Computed values

Al₃CuNi₂ (Imma) by BEEF-vdW => average DOS within approximately ±0.4 eV of the Fermi level 0.405 states/eV per atom, ΔE_mix vs. P6/mmm AlCu and P6/mmm AlNi -10.56 meV/atom
Sr4Pt (P2/m) by HSE06 hybrid DFT => average DOS within approximately ±0.4 eV of the Fermi level 0.658 states/eV per atom
MoP (P-6m2) by DFT-LDA => average DOS within approximately ±0.4 eV of the Fermi level 0.388 states/eV per atom
WCdAl₂ (I4/mmm) by HSE06 hybrid DFT => average DOS within approximately ±0.4 eV of the Fermi level 0.076 states/eV per atom, maximum zone-centre phonon frequency ω_max of the modelled cell 351.2 1/cm
Cu₂HgGeTe₂SSe (Cm) by DFT-LDA => average DOS within approximately ±0.4 eV of the Fermi level 0.187 states/eV per atom
NbW₂B₆ (R3̄m) by DFT-LDA => average DOS within approximately ±0.4 eV of the Fermi level 0.355 states/eV per atom
MoVN₂ (P6̄) by DFT-LDA => average DOS within approximately ±0.4 eV of the Fermi level 0.450 states/eV per atom
SrCaPt₂Ge₂Si₄ (Amm2) by HSE06 hybrid DFT => average DOS within approximately ±0.4 eV of the Fermi level 0.254 states/eV per atom, Hill-averaged shear modulus GH 47.44 GPa, Young's modulus (Voigt–Reuss–Hill average) 123.3 GPa, maximum zone-centre phonon frequency ω_max of the modelled cell 420.4 1/cm, ΔE_mix vs. I4mm CaPtGeSi₂ and I4mm SrPtGeSi₂ 2.166 meV/atom, VRH Poisson's ratio 0.300
La2Pt2Mg (C2/m) by r²SCAN+SOC => average DOS within approximately ±0.4 eV of the Fermi level 0.688 states/eV per atom
Pt4Ag (C2/m) by DFT (PBEsol) => average DOS within approximately ±0.4 eV of the Fermi level 1.188 states/eV per atom, maximum zone-centre phonon frequency ω_max of the modelled cell 219.8 1/cm
Y2ScRh3Ni3In3 (Imm2), +1% biaxial strain in the (010) plane, other dimensions held by HSE06 hybrid DFT => average DOS within approximately ±0.4 eV of the Fermi level 0.465 states/eV per atom, elastic strain energy 3.203 meV/atom, average in-plane stress (tensile positive) 2.864 GPa
CdHg3O4 (Pm-3m) by DFT-LDA => average DOS within approximately ±0.4 eV of the Fermi level 0.259 states/eV per atom, maximum zone-centre phonon frequency ω_max of the modelled cell 367.0 1/cm
YScSb (P4/nmm) by WC => average DOS within approximately ±0.4 eV of the Fermi level 0.890 states/eV per atom
In₆SbAs₅ (Cm) by r²SCAN+SOC => average DOS within approximately ±0.4 eV of the Fermi level 0.049 states/eV per atom
CsAg2Bi (Pmmn) by r2SCAN meta-GGA => average DOS within approximately ±0.4 eV of the Fermi level 0.150 states/eV per atom, maximum zone-centre phonon frequency ω_max of the modelled cell 157.8 1/cm
Hf₄NbMoC₆ (C2/m) by HSE06 hybrid DFT => average DOS within approximately ±0.4 eV of the Fermi level 0.202 states/eV per atom
PdCd₂Au (Fmmm) by r²SCAN+SOC => average DOS within approximately ±0.4 eV of the Fermi level 0.332 states/eV per atom
Sc₅FeS₆ (P3̄1m) by r2SCAN meta-GGA (remark: not the ground state) => average DOS within approximately ±0.4 eV of the Fermi level 0.537 states/eV per atom, spin polarization near the Fermi level -26.29 %, Hill-averaged shear modulus GH 58.54 GPa, Young's modulus (Voigt–Reuss–Hill average) 147.0 GPa, stiffness matrix element C11 153.5 GPa, stiffness matrix element C12 49.96 GPa
Ca₂O₂Cl₃ (C2/m) by HSE06 hybrid DFT => average DOS within approximately ±0.4 eV of the Fermi level 0.287 states/eV per atom
Pt₄S₂Se₅Te (P3m1), (0001) in-plane biaxial strain of +1.5%, no out-of-plane cell relaxation by HSE06+D3(BJ) (remark: doubtful: it relaxed to a cell whose proportions differ from the given one's by over 8%) => average DOS within approximately ±0.4 eV of the Fermi level 0.208 states/eV per atom, elastic strain energy 7.572 meV/atom, average in-plane stress (tensile positive) 4.174 GPa
HfSnTe4 (P-1) by rVV10 (remark: doubtful: it relaxed to a cell whose proportions differ from the given one's by over 8%) => average DOS within approximately ±0.4 eV of the Fermi level 0.559 states/eV per atom
RhAu₃ (Pm3̄m) by MS2 => average DOS within approximately ±0.4 eV of the Fermi level 0.977 states/eV per atom
L12 HfIr₃ by DFT (PBEsol) => average DOS within approximately ±0.4 eV of the Fermi level 0.731 states/eV per atom, maximum zone-centre phonon frequency ω_max of the modelled cell 204.9 1/cm
SrBi₅ (C2/m) by DFT (PBEsol) => average DOS within approximately ±0.4 eV of the Fermi level 0.520 states/eV per atom, maximum zone-centre phonon frequency ω_max of the modelled cell 126.9 1/cm